Simulation summary

Si(100)-(2×1) surface with every surface dimer terminated by one Cl per atom, etch step (*Ge)2(*GeCl)SiCl → the surface without it + SiCl2(g) (SiCl2 leaving, with its neighbour's Cl; Ge in place of three of the site's Si neighbours), surface area of 1.18 nm² per cell by r²SCAN+rVV10 (remark: for the first to leave a perfect terrace) => ZPVE correction to the reaction energy to the isolated products -0.11 eV
Si(001) 2×1 surface without co-adsorbates, reaction F* + H* → HF(g) (recombinative desorption) at neighbouring atoms of two dimers in one row (Ge-F and Ge-H), A = 2.36 nm² per surface cell by r²SCAN+rVV10 (remark: a state with two lone dangling bonds may have a lower, spin-polarized form) => zero-point correction to ΔE<sub>rxn</sub>, to the separated products -0.02 eV